Task: estimate the PBEsol on r2SCAN geometries result for Pt_Ti at the (0001) I2 stacking fault in titanium (Ti) [P6$_3$/mmc] (remark: not checked against measurements).
Answer: segregation energy at the site closest to the fault plane (negative = bound) -0.141 eV and segregation energy at the lowest-energy site near the fault (negative = bound) -0.230 eV

Q: What does PBEsol on r2SCAN geometries give for Ru-site Pd at the energy barrier top for 1/3[$\bar{1}$2$\bar{1}$0] shear on (10$\bar{1}$0) in ruthenium (Ru) [P6$_3$/mmc] (remark: not checked against measurements; the reference site may not be converged)?
A: The segregation energy at the site closest to the fault plane (negative = bound) is -0.323 eV.

Q: What does HSE06 on r2SCAN geometries (VASP) give for antimony on a phosphorus site at a coherent twin boundary (CTB) on (111) in indium phosphide (InP) [F$\bar{4}$3m] (rotation twin, q = 0) (remark: not checked against measurements)?
A: The segregation energy at the site closest to the fault plane (negative = bound) is -0.002 eV.

Q: What does RPBE on rescaled rev-vdW-DF2 geometries give for one tantalum atom incorporated in delta-phase Ni$_2$Si at the nickel lattice site 0.7 Å below the (100) surface terminated by nickel (crystal axes b, a, c in order of increasing length) (remark: the same calculation in rev-vdW-DF2 missed its lab check on pure metals; a host atom moved far off its site; reference state: a whole plane shifted sideways, so it may depend on the slab's size)?
A: The segregation energy E$_{seg}$ with respect to the same type of site at a depth of 3.8 Å (negative if this site is favoured) is 0.10 eV.

Q: What does BEEF-vdW on rescaled rev-vdW-DF2 geometries give for C in place of one N atom in the top plane of the N-terminated ε-TaN(10-11) surface (remark: the same calculation in rev-vdW-DF2 missed its lab check on pure metals; reference state: run without spin, though it may be magnetic)?
A: The segregation energy E$_{seg}$ with respect to the same type of site at a depth of 4.8 Å (negative if this site is favoured) is 0.95 eV.

Task: estimate the r2SCAN result for selenium on a tungsten site at a coherent twin boundary (CTB) on (112) in tungsten (W) [Im$\bar{3}$m] (remark: not checked against measurements).
Answer: segregation energy at the site closest to the fault plane (negative = bound) -0.253 eV and segregation energy at the lowest-energy site near the fault (negative = bound) -0.675 eV

Q: What does PBEsol on rescaled r2SCAN geometries (VASP) give for the As vacancy at the (111) coherent twin boundary in gallium arsenide (GaAs) [F$\bar{4}$3m] (rotation twin, q = +1) (remark: not checked against measurements; uncertain by about 0.005 eV from the potential step across the fault)?
A: The dopant segregation energy at the site closest to the fault plane, taken from the side of the polar fault with the lower dopant energy, negative values meaning segregation is favored is -0.047 eV and the dopant segregation energy at the most favorable site near the fault, taken from the side of the polar fault with the lower dopant energy, negative values meaning segregation is favored is -0.052 eV.

Q: What does RPBE on rescaled rev-vdW-DF2 geometries give for B in place of one Si atom 4.5 Å below the Si-terminated CoSi2(111) surface (remark: the same calculation in rev-vdW-DF2 missed its lab check on pure metals; the thin clean slab is slightly more stable with its upper planes slid; a whole plane shifted sideways, so it may depend on the slab's size; reference state: a whole plane shifted sideways, so it may depend on the slab's size)?
A: The segregation energy E$_{seg}$ with respect to the same type of site at a depth of 6.1 Å (negative if this site is favoured) is -0.06 eV.

Q: What does r2SCAN give for O_Si at the (111) extrinsic stacking fault in silicon carbide (SiC) [F$\bar{4}$3m] (net charge 0 e) (remark: not checked against measurements)?
A: The segregation energy at the site closest to the fault plane (negative = bound) is 0.032 eV, the segregation energy at the lowest-energy site near the fault (negative = bound) is 0.003 eV and the change in fault energy per 1% of sites, estimated for a dilute random solid solution is 1.5 mJ/m².

Q: What does r2SCAN (VASP) give for interstitial Li at the (110) antiphase boundary in gallium phosphide (GaP) [F$\bar{4}$3m] (laterally displaced from the ideal structure, net charge +1 e (e > 0)) (remark: not checked against measurements)?
A: The E$_{seg}$ at the most favorable fault site, negative for attraction to the fault is 0.139 eV and the segregation energy at the lowest-energy site near the fault (negative = bound) is -0.012 eV.

Q: What does r2SCAN give for germanium replacing boron at the intrinsic stacking fault on the (111) plane in boron nitride (BN) [F$\bar{4}$3m] (net charge +1 e) (remark: not checked against measurements)?
A: The dopant segregation energy at the site closest to the fault plane, taken from the side of the polar fault with the lower dopant energy, negative values meaning segregation is favored is -0.242 eV.

Q: What does PBEsol on r2SCAN geometries give for Ta-site Cr at a (0001) planar stacking fault (SF) in tantalum disilicide (TaSi$_2$) [P6$_2$22] (R = 1/6[2$\bar{1}$$\bar{1}$0]) (remark: not checked against measurements; this method finds another magnetic state)?
A: The segregation energy at the site closest to the fault plane (negative = bound) is 0.203 eV and the segregation energy at the lowest-energy site near the fault (negative = bound) is -0.027 eV.

Q: What does PBEsol on rescaled r2SCAN geometries (VASP) give for indium replacing germanium at the intrinsic stacking fault on the (111) plane in germanium (Ge) [Fd$\bar{3}$m] (0 charge state, its own carrier present, heavy-doping regime) (remark: not checked against measurements)?
A: The segregation energy at the site closest to the fault plane (negative = bound) is -0.084 eV.

Task: estimate the RPBE on rescaled rev-vdW-DF2 geometries result for a single In_Si defect 2.7 Å beneath the Si-terminated IrSi(011) surface (crystal axes b, a, c in order of increasing length) (remark: the same calculation in rev-vdW-DF2 missed its lab check on pure metals; reference state: a whole plane shifted sideways, so it may depend on the slab's size).
Answer: segregation energy E$_{seg}$ with respect to the same type of site at a depth of 4.5 Å (negative if this site is favoured) -0.17 eV

Task: estimate the HSE06 on r2SCAN geometries result for substitutional S on the O site at the (10$\bar{1}$0) IDB* in zinc oxide (ZnO) [P6$_3$mc] (net charge 0 e) (remark: not checked against measurements).
Answer: segregation energy at the site closest to the fault plane (negative = bound) 0.072 eV and segregation energy at the lowest-energy site near the fault (negative = bound) -0.007 eV

Q: What does PBEsol on r2SCAN geometries give for B_Ga at the (0001) extrinsic stacking fault in gallium nitride (GaN) [P6$_3$mc] (net charge 0 e) (remark: not checked against measurements)?
A: The segregation energy at the site closest to the fault plane (negative = bound) is -0.016 eV and the segregation energy at the lowest-energy site near the fault (negative = bound) is -0.023 eV.

Task: estimate the RPBE on rescaled rev-vdW-DF2 geometries result for C_Al in NiAl(110) (Al/Ni-terminated, site depth 2.1 Å) (carbon relaxes away from the ideal site) (remark: the same calculation in rev-vdW-DF2 missed its lab check on pure metals; metastable, as a structure with a displaced host atom lies lower; reference state: metastable, as a structure with a displaced host atom lies lower).
Answer: segregation energy E$_{seg}$ with respect to the same type of site at a depth of 4.2 Å (negative if this site is favoured) -0.57 eV

Q: What does rev-vdW-DF2 give for substitutional W at a top-layer Si site of Co/Si-terminated CoSi(100) (remark: this method missed its lab check on pure metals)?
A: The segregation energy E$_{seg}$ with respect to the same type of site at a depth of 4.4 Å (negative if this site is favoured) is 0.17 eV.

Q: What does r2SCAN (VASP) give for Al vacancy at the (111) intrinsic stacking fault in aluminum (Al) [Fm$\bar{3}$m] (remark: not checked against measurements)?
A: The segregation energy at the site closest to the fault plane (negative = bound) is -0.053 eV.

Task: estimate the r2SCAN (VASP) result for zinc replacing aluminum at the intrinsic stacking fault on the (111) plane in aluminum antimonide (AlSb) [F$\bar{4}$3m] (net charge -1 e) (remark: not checked against measurements; uncertain by about 0.005 eV from the potential step across the fault).
Answer: dopant segregation energy at the site closest to the fault plane, taken from the side of the polar fault with the lower dopant energy, negative values meaning segregation is favored 0.018 eV and dopant segregation energy at the most favorable site near the fault, taken from the side of the polar fault with the lower dopant energy, negative values meaning segregation is favored 0.006 eV

Q: What does r2SCAN (VASP) give for interstitial hydrogen at an intrinsic stacking fault on the (111) plane of silicon (Si) [Fd$\bar{3}$m] (net charge +1 e) (remark: not checked against measurements)?
A: The E$_{seg}$ at the most favorable fault site, negative for attraction to the fault is -0.036 eV.

Task: estimate the r2SCAN result for cobalt replacing zinc at the intrinsic stacking fault on the (111) plane in zinc sulfide (ZnS) [F$\bar{4}$3m] (net charge 0 e) (remark: not checked against measurements).
Answer: segregation energy at the site closest to the fault plane (negative = bound) 0.026 eV, segregation energy at the lowest-energy site near the fault (negative = bound) 0.001 eV and change in fault energy per 1% of sites, estimated for a dilute random solid solution 0.6 mJ/m²

Q: What does RPBE on rescaled r2SCAN geometries (VASP) give for Ca on Au's site at the intrinsic stacking fault on (111) in Au [Fm-3m] (remark: not checked against measurements)?
A: The segregation energy at the site closest to the fault plane (negative = bound) is -0.043 eV.

Q: What does r2SCAN give for Ru_Al at the (112) APB in ruthenium aluminide (RuAl) [Pm$\bar{3}$m] (shift vector 1/2[11$\bar{1}$], laterally offset from the ideal fault structure) (remark: not checked against measurements; the guest's magnetic state differs between sites; may be too low, as whole planes slid)?
A: The segregation energy at the site closest to the fault plane (negative = bound) is -0.948 eV.